Computed values

[ωB97X-D3(BJ)] gas-phase oxidative addition Rh(C2H4)2(acac) + SiH4 → RhH(C2H4)2(SiH3)(acac), acac: acetylacetonate: Hirshfeld charge of the rhodium atom in the product = 0.34 e
[ωB97X-D3(BJ)] the gas-phase oxidative addition RhCp(CO) + Si2H6 → Rh(SiH3)2Cp(CO): Hirshfeld charge of the rhodium atom in the product = 0.23 e